Calculated properties

* NiVSbO6 [Cc]: SevenNet-l3i5 (machine-learned potential) (remark: not the ground state; without LO-TO splitting) highest-frequency Γ mode without LO–TO splitting 882 cm⁻¹
* La2FeCu6Cd3 [P2/m, monoclinic]: PBE max. atomic spin moment ms 2.650 μ_B
* Mg3ZnO4 [R-3m], -1% uniaxial strain along [11-20]: PBE+D3(BJ) calculated electronic band gap 3.32 eV
* ordered Si0.5Ge0.5 [Pmm2, orthorhombic]: PET-OMat-S (machine-learned potential) volume 21.9 A^3/atom
* ordered WS0.75Te1.25 [Pm, monoclinic], uniaxial strain ε = +2% along [010]: r2SCAN+D3(BJ) maximum first-shell bond length around tungsten 2.845 Å, average strain perpendicular to the loading direction -0.564 %
* B2NP [Cmm2, orthorhombic]: r2SCAN calculated smallest direct gap 1.193 eV
* TiZr2Ta5Si4 [Cmm2, orthorhombic]: PBEsol+SOC DOS near EF (about ±0.4 eV) 0.595 states/eV per atom
* CoAg [P-6m2, hexagonal], uniaxial strain ε = -3.6% along [1-100]: PBEsol cell length a 2.613 Å, c-axis lattice parameter 4.487 Å, volumetric mass density 10.14 g/cc, average distance from each atom to its closest neighbor 2.613 Å, minimum distance from Ag to its nearest neighbors 2.613 Å, maximum first-shell bond length around silver 2.738 Å
* MoCrS6 [Fm-3m, cubic]: RPBE calculated electronic band gap 0.00 eV
* Co3Pt2Ni3 [P-4m2, tetragonal], biaxially strained by +2% in the (001) plane: PBEsol magnetization M 1.01 μ_B/atom
* LaPdIn [P-62m, hexagonal]: PBE volumetric mass density 8.117 g/cc, average distance from each atom to its closest neighbor 2.981 Å, cell length a 7.764 Å, c-axis lattice parameter 4.234 Å, average of the 9 shortest interatomic distances from the Pd site 3.056 Å [experimental value: a = 7.729, c = 4.135 Å (Fe2P type)]
* MgZn2O3 [C2/m, monoclinic]: PBEsol cell length a 15.62 Å, lattice parameter b 3.011 Å, c-axis lattice parameter 5.208 Å, volumetric mass density 5.840 g/cc, average distance from each atom to its closest neighbor 2.117 Å, conventional unit cell angle β 109.4 deg